First-principles data

Q: What does PET-OMAD-S (machine-learned potential) give for perovskite KTaO$_{3}$ (-1% uniaxial deformation along [111])?
A: The energy relative to the unstrained cell is 0.955 meV/atom and the uniaxial stress, positive in tension is -2.421 GPa.

Q: What does HSE06+D3 give for Mg$_{2}$In$_{2}$S$_{2}$Se$_{3}$ (space group P$\bar{3}$m1)?
A: The lowest optical phonon at the zone centre (negative if imaginary) is 25.63 cm⁻¹.

Q: What does HSE06 give for intermetallic BaLa$_{2}$Ag (space group P4mm) (remark: without LO-TO splitting)?
A: The top optical phonon is 107 cm-1.

Q: What does SevenNet-0 (machine-learned potential) give for BaSeBr (space group Immm) (remark: without LO-TO splitting)?
A: The top optical phonon is 269 cm-1.

Task: estimate the PBEsol result for ScPS$_{2}$Se$_{2}$ (space group C2) (remark: without LO-TO splitting).
Answer: top optical phonon 553 cm-1

Q: What does PBEsol give for Rh3Cd2Sb (space group P-3m1)?
A: The energy of formation is -0.26 eV/atom.

Task: estimate the HSE06 result for CaMn2Si2N (space group I4/mmm) (remark: not the ground state).
Answer: calculated band gap 0.00 eV

Task: estimate the PBEsol result for magnesium gallium hafnium oxide (MgGa$_{2}$HfO$_{6}$) (space group R3).
Answer: lowest optical phonon at the zone centre (negative if imaginary) 140.2 cm⁻¹

Q: What does vdW-DF2 give for zinc-blende CdTe (space group F$\bar{4}$3m) (under biaxial strain of +2% in the (111) plane) (remark: doubtful: the gap is so narrow that the bands may be crossed or inverted)?
A: The calculated band gap is 0.07 eV.
When unstrained CdTe (F-43m) is measured, the band gap is 1.44 eV (298 K).

Q: What does PBEsol give for cubic perovskite BaMoO$_{3}$ (-0.5% uniaxial deformation along [001])?
A: The volume is 12.9 Å³/atom.

Task: estimate the r²SCAN result for HgZn$_{5}$S$_{4}$Se$_{2}$ (space group P3m1).
Answer: hole mass (harmonic mean over directions) 0.475 m_e

Q: What does r2SCAN+SOC give for yttrium scandium aluminum nitride (YSc$_{2}$AlN$_{4}$) (space group R$\bar{3}$m)?
A: The calculated band gap is 0.55 eV.

Q: What does GFN1-xTB (tight binding) give for ordered Sn$_{0.5}$Ge$_{0.4}$Si$_{0.1}$ (space group Imm2)?
A: The elastic Debye temperature is 213.3 K.

Q: What does HSE06+D3 give for Br$_{2}$ICl (space group C2/m) (under biaxial strain of +3% in the (001) plane)?
A: The volume is 38.3 Å³/atom.

Task: estimate the PBEsol result for ordered HgSe$_{0.8}$Te$_{0.2}$ (space group R3m) (+2.4% uniaxial deformation along [0001]).
Answer: lowest optical phonon at the zone centre (negative if imaginary) 16.92 cm⁻¹

Task: estimate the PET-MAD-S 1.6+D3(BJ) (machine-learned potential) result for magnesium cadmium zinc selenide (Mg$_{2}$Cd$_{4}$ZnSe$_{7}$) (space group R3m) (remark: without LO-TO splitting).
Answer: top optical phonon 331 cm-1

Q: What does HSE06 give for Ta2Nb3W (space group R-3m)?
A: The elastic constant C33 is 343.1 GPa, the elastic constant C44 is 95.29 GPa, the Poisson's ratio (Hill average) is 0.322, the longitudinal speed of sound in a polycrystal is 5.146 km/s, the transverse speed of sound in a polycrystal is 2.637 km/s and the elastic Debye temperature is 335.0 K.

Q: What does PBEsol give for GaBr2I (space group P63/mmc) (remark: doubtful)?
A: The mean electronic relative permittivity is 5.530 and the long-wavelength refractive index (mean over directions) is 2.352.

Q: What does LDA give for Pb$_{6}$ZnS$_{2}$Se$_{5}$ (space group R3m)?
A: The energy of formation is -0.34 eV/atom.

Task: estimate the OFR2 result for intermetallic PtAuAgIn (space group P4$_{2}$/mmc).
Answer: density of states within about 0.2 eV of the Fermi level 0.351 states/eV per atom

Task: estimate the r²SCAN result for magnesium lutetium nitride (MgLu$_{2}$N) (space group P6$_{3}$/mmc) (lattice parameters set to MgSc$_{2}$N values).
Answer: density of states within about 0.2 eV of the Fermi level 0.884 states/eV per atom

Task: estimate the r²SCAN result for wurtzite-stannite Ag$_{2}$ZnSiS$_{4}$ (under biaxial strain of +2% in the (001) plane).
Answer: lowest optical phonon at the zone centre (negative if imaginary) 34.39 cm⁻¹, mean electronic relative permittivity 5.747 and long-wavelength refractive index (mean over directions) 2.397

Task: estimate the PET-OMat-S (machine-learned potential) result for hafnium cadmium nitride (Hf$_{2}$CdN) (space group Cmcm).
Answer: volume 16.5 Å³/atom

Task: estimate the PBEsol result for magnesium lanthanum tantalum selenide (Mg$_{2}$LaTaSe$_{6}$) (space group R$\bar{3}$).
Answer: elastic constant C13 42.22 GPa, elastic constant C33 99.20 GPa, elastic constant C44 32.94 GPa, Poisson's ratio (Hill average) 0.288, longitudinal speed of sound in a polycrystal 3.966 km/s and transverse speed of sound in a polycrystal 2.163 km/s